formula & space group & system & method & remark & result \\
\hline
β-silicon carbide & - & substitutional Mn impurity at the Si site, most favourable atomic arrangement for each defect charge & hybrid DFT (HSE06) & not checked against measurements & change in formation energy at a hydrostatic volume change of -1.5% (charge -1, Fermi level at the valence band top) 109 meV; change in formation energy at a hydrostatic volume change of +1.5% (charge -1, Fermi level at the valence band top) -110 meV; change in formation energy at -2% biaxial strain in the (001) plane in the most favourable orientation (charge -1, Fermi level at the valence band top) 2 meV; change in formation energy at +2% biaxial strain in the (001) plane in the most favourable orientation (charge -1, Fermi level at the valence band top) -519 meV; change in formation energy at -1% strain under uniaxial stress along [110] in the most favourable orientation (charge -1, Fermi level at the valence band top) -56 meV; change in formation energy at +1% strain under uniaxial stress along [110] in the most favourable orientation (charge -1, Fermi level at the valence band top) -137 meV \\
wurtzite gallium nitride & P6$_3$mc, hexagonal & complex formed by a substitutional As impurity at the N site and a substitutional As impurity at the N site, most favourable atomic arrangement for each defect charge & hybrid DFT (HSE06) & not checked against measurements & change in formation energy at a hydrostatic volume change of -1.5% (charge +2, Fermi level at the valence band top) 607 meV; change in formation energy at a hydrostatic volume change of +1.5% (charge +2, Fermi level at the valence band top) -592 meV; change in formation energy at -2% biaxial strain in the (001) plane (charge +2, Fermi level at the valence band top) 1041 meV; change in formation energy at +2% biaxial strain in the (001) plane (charge +2, Fermi level at the valence band top) -762 meV; change in formation energy at -1% strain under uniaxial stress along [100] in the most favourable orientation (charge +2, Fermi level at the valence band top) 80 meV; change in formation energy at +1% strain under uniaxial stress along [100] in the most favourable orientation (charge +2, Fermi level at the valence band top) -188 meV \\
corundum (alumina) & - & complex formed by a substitutional F impurity at the O site and a vacant O site, most favourable atomic arrangement for each defect charge & hybrid DFT (HSE06) & not checked against measurements & change in formation energy at a hydrostatic volume change of -1.5% (charge -1, Fermi level at the valence band top) 206 meV; change in formation energy at a hydrostatic volume change of +1.5% (charge -1, Fermi level at the valence band top) -217 meV; change in formation energy at -2% biaxial strain in the (001) plane (charge -1, Fermi level at the valence band top) -2 meV; change in formation energy at +2% biaxial strain in the (001) plane (charge -1, Fermi level at the valence band top) -455 meV; change in formation energy at -1% strain under uniaxial stress along [100] in the most favourable orientation (charge -1, Fermi level at the valence band top) -41 meV; change in formation energy at +1% strain under uniaxial stress along [100] in the most favourable orientation (charge -1, Fermi level at the valence band top) -126 meV \\
B31 nickel monosilicide & - & Si-on-Ni antisite & DFT-PBEsol & not checked against measurements & change in formation energy at a hydrostatic volume change of -1.5% 87 meV; change in formation energy at a hydrostatic volume change of +1.5% -87 meV; change in formation energy at -2% biaxial strain in the (001) plane 154 meV; change in formation energy at +2% biaxial strain in the (001) plane -234 meV; change in formation energy at -1% strain under uniaxial stress along [100] -26 meV; change in formation energy at +1% strain under uniaxial stress along [100] 17 meV \\